DFT results

formula & symmetry & functional & remark & result \\
\hline
SrCu2Ga & C2/m & HISS & without LO-TO splitting & top zone-centre optical mode 214 1/cm \\
chalcopyrite CdSnSb2 & - & optB88-vdW & - & computed band gap E_g 0.00 eV \\